Within DFT-HSE06, tetragonal Al$_{2}$GeTe (space group I$\bar{4}$2d, tetragonal) (remark: doubtful) is found to have an effective mass of electrons of 0.33 m0.
Within MS-B86bl, a sheet of ZrTeS4 (space group C2/m) (1 layer) (remark: doubtful) is found to have an effective mass of electrons of 0.37 m0.
Within DFT-HSE06, monoclinic KFeAgF$_{6}$ (space group C2, monoclinic) (remark: doubtful) is found to have an effective mass of electrons of 7.87 m0.
Within r²SCAN+D3(BJ)-ATM+SOC, monoclinic In$_{2}$Al$_{2}$PSb$_{3}$ (space group Cm, monoclinic) is found to have an effective mass of electrons of 0.09 m0.
Within DFT-r2SCAN, KTlInF7 (space group Amm2) is found to have an effective mass of electrons of 0.50 m0.
Within r²SCAN+rVV10, rhombohedral La$_{2}$FeCoO$_{6}$ (space group R$\bar{3}$, rhombohedral) (remark: doubtful) is found to have an effective mass of electrons of 1.05 m0.
Within mBJ, orthorhombic BaAl$_{2}$S$_{2}$Se$_{2}$ (space group Cccm, orthorhombic) is found to have an effective mass of electrons of 0.64 m0.
Within r²SCAN+D3(BJ), monoclinic LaAuS$_{2}$ (space group C2/m, monoclinic) is found to have an effective mass of electrons of 0.40 m0.
rhombohedral CaZnAsH (space group R$\bar{3}$m, rhombohedral) was studied in DFT-PBEsol, where its effective mass of electrons equals 0.46 m0.
Within DFT (LDA), monoclinic Pb$_{2}$Sn$_{6}$Se$_{5}$S$_{3}$ (space group Cm, monoclinic) is found to have an effective mass of electrons of 0.19 m0.
Within DFT-r2SCAN, tetragonal MgAl$_{2}$GeN$_{4}$ (space group I$\bar{4}$2m, tetragonal) is found to have an effective mass of electrons of 0.33 m0.
tetragonal K$_{4}$AgAuBr$_{10}$ (space group P4mm, tetragonal) was studied in DFT-HSE06 (remark: doubtful), where its effective mass of electrons equals 0.23 m0.